Calculated properties

When FeMoO4 (phase not stated) is measured, the formation enthalpy is -257.5 kcal/mol (298 K). At the r²SCAN+U level, FeMoO₄ (C2/m) shows a ΔHf of -1.83 eV/atom. At the r2SCAN meta-GGA level, BiOF (R3) shows an ε∞ (r2SCAN) of 3.44. At the r²SCAN+rVV10 level, LaZnSiSb (P4̄m2) shows a cell volume per atom of 23.7 Å³ per atom. At the r²SCAN+rVV10 level, V₂MoS₆ (C2/m) shows a ΔHf of -0.93 eV/atom.